First-principles data

r2SCAN meta-GGA predicts that an O atom (bonded to 3 Ga; 3.06 Å from the defect) at an O vacancy (charge 0; the missing O was bonded to 3 Ga; nearest metals Ga at 1.5 Å, Ga at 1.7 Å, Ga at 2.4 Å, Ga at 3.1 Å and Ga at 3.4 Å) in amorphous Ga-Zn oxide (Ga:Zn = 5:1) (remark: such values missed their lab check; a learned potential made the glass) has a C_Q(¹⁷O) of 6.96 MHz and an electric field gradient asymmetry parameter of 0.28.

LAK on r2SCAN geometries gives an O atom (bonded to 3 Ga at 1.87 to 1.98 Å) in amorphous-phase Ga<sub>2</sub>O<sub>3</sub> (quenched, defect-free, sample ID 6) (remark: such values missed their lab check; a learned potential made the glass) a C_Q(¹⁷O) of -2.60 MHz.

HSE06 on r2SCAN geometries gives an O atom (bonded to 2 In and 2 Ga; to 2 In and 1 Ga without the defect; 2.79 Å from the defect) at an O vacancy holding one H (charge -1; as H on metal; the missing O was bonded to 1 In and 2 Ga; nearest metals Ga at 1.7 Å, Ga at 1.9 Å, In at 2.2 Å, In at 3.2 Å and Ga at 3.5 Å) in amorphous In-Ga oxide (In:Ga = 1:2) (remark: such values missed their lab check; a learned potential made the glass; the structure isn't a minimum in HSE06; metals trap two of the electrons, and in HSE06 such forms are almost never as stable as charge +1) a C_Q(¹⁷O) of 3.00 MHz.

HSE06 on r2SCAN geometries gives an O atom (bonded to 1 Ga and 3 Zn; 3.48 Å from the defect) at interstitial H (charge -1; as H on metal; nearest metals Zn at 1.6 Å, Zn at 2.0 Å, Zn at 3.2 Å, Ga at 3.2 Å and Zn at 3.5 Å) in amorphous Ga-Zn mixed oxide with a molar Ga-to-Zn ratio of 1:1 (remark: such values missed their lab check; a learned potential made the glass; usually not the lowest form at this charge) a C_Q(¹⁷O) of -2.50 MHz.

r2SCAN meta-GGA gives an O atom (bonded to 1 In, 2 Ga and 1 Zn; 3.16 Å from the defect) at interstitial H (charge -1; as H on metal; nearest metals In at 1.8 Å, In at 2.2 Å, Zn at 2.8 Å, In at 3.2 Å and Ga at 3.4 Å) in amorphous In-Ga-Zn oxide (In:Ga:Zn = 3:2:1) (remark: such values missed their lab check; a learned potential made the glass; usually not the lowest form at this charge) a C_Q(¹⁷O) of -3.58 MHz and an electric field gradient asymmetry parameter of 0.74.

LAK on r2SCAN geometries gives an O atom (bonded to 1 In and 2 Ga; 3.40 Å from the defect) at an O vacancy holding two H (charge +2; as one H on metal and a hydroxyl; the missing O was bonded to 1 In and 2 Ga; nearest metals Ga at 1.8 Å, Ga at 1.9 Å, In at 2.3 Å, Ga at 3.1 Å and Ga at 3.3 Å) in amorphous In-Ga oxide (In:Ga = 1:5) (remark: such values missed their lab check; a learned potential made the glass) a C_Q(¹⁷O) of 3.26 MHz.

r2SCAN with semicore states gives an O atom (bonded to 1 In and 2 Ga at 1.82 to 2.26 Å) (the higher in coupling of 2 such) in amorphous In-Ga-Zn oxide (In:Ga:Zn = 2:3:1) (defect-free, quenched sample 3) (remark: such values missed their lab check; a learned potential made the glass) a C_Q(¹⁷O) of 4.98 MHz.

LAK on r2SCAN geometries gives an O atom (bonded to 2 In and 1 Ga; 3.02 Å from the defect) at an O vacancy (charge 0; the missing O was bonded to 2 In and 1 Ga; nearest metals In at 1.7 Å, Ga at 1.9 Å, In at 2.4 Å, In at 3.4 Å and In at 3.4 Å) in amorphous In-Ga mixed oxide with a molar In-to-Ga ratio of 2:1 (remark: such values missed their lab check; a learned potential made the glass; it may ionize in a larger cell) a C_Q(¹⁷O) of 4.07 MHz.

LAK on r2SCAN geometries predicts that an O atom (bonded to 3 Ga; 3.35 Å from the defect) at an O vacancy (charge 0; the missing O was bonded to 2 Ga and 1 Zn; nearest metals Ga at 1.7 Å, Zn at 1.7 Å, Ga at 2.4 Å, Ga at 3.2 Å and Ga at 3.5 Å) in amorphous Ga-Zn mixed oxide with a molar Ga-to-Zn ratio of 2:1 (remark: such values missed their lab check; a learned potential made the glass) has a C_Q(¹⁷O) of 4.17 MHz.

r2SCAN meta-GGA predicts that an O atom (bonded to 1 In and 3 Zn; 3.97 Å from the defect) at interstitial H (charge -1; as a hydroxyl; nearest metals Zn at 2.4 Å, Zn at 2.4 Å, In at 2.6 Å, Zn at 2.7 Å and In at 2.9 Å) in amorphous In-Zn mixed oxide with a molar In-to-Zn ratio of 1:5 (remark: such values missed their lab check; a learned potential made the glass; it may ionize in a larger cell; metals trap two of the electrons, and in HSE06 such forms are almost never as stable as charge +1) has a C_Q(¹⁷O) of 2.27 MHz and an electric field gradient asymmetry parameter of 0.50.

r2SCAN meta-GGA predicts that an O atom (bonded to 3 In and 1 Zn; 2.37 Å from the defect) at an O vacancy with two H 4.1 and 4.2 Å away (charge 0; as two H on metals; the missing O was bonded to 4 In; the metals nearest to the vacant site are In at 2.3 Å, In at 2.6 Å, In at 2.6 Å, In at 2.8 Å and Zn at 3.0 Å) in amorphous In-Zn oxide (In:Zn = 1:2) (remark: such values missed their lab check; a learned potential made the glass) has a C_Q(¹⁷O) of 2.92 MHz and an electric field gradient asymmetry parameter of 0.28.

r2SCAN with semicore states predicts that an O atom (bonded to 3 In at 2.07 to 2.17 Å) in amorphous In-Ga-Zn oxide (In:Ga:Zn = 3:1:1) (defect-free, quenched sample 8) (remark: such values missed their lab check; a learned potential made the glass) has a C_Q(¹⁷O) of 4.24 MHz.